DFT results

Within r2SCAN+rVV10, the etch step (*Ge)2(*GeI)GeI + F2(g) → (*Ge)2GeIF + *GeIF (F2 breaking the Ge-Ge dimer bond) on Ge(100)-(2×1), with one I on each dimer atom (1.28 nm² cell) is found to have a shorter of the two new Ge-F bond lengths in the product of 1.86 Å and a length of the new Ge-F bond in the product, longer of two of 1.86 Å.